Calculated properties

Compound; Space group; Theory; Remark; Result
TaMo; Pm-3m, No. 221; DFT (r2SCAN); -; "elastic shear modulus 80 GPa; E-modulus 217 GPa"
BaDy₂NiO₅; Immm, No. 71; hybrid DFT (HSE06); 4f moments left out; magnetization M 0.00 Bohr magnetons per atom
Ni₂Zn₃Si; Fd-3m, No. 227; DFT (r2SCAN); -; "elastic shear modulus 72 GPa; E-modulus 186 GPa"
La₃AlO₆; Cmc2₁, No. 36; evGW0; -; computed band gap 7.34 eV